{"formula": "Ge1 In2 Mg3 O8", "sg": "Cm", "xc": "HSE06@PBE", "calculated minimum direct band gap [eV]": 3.568}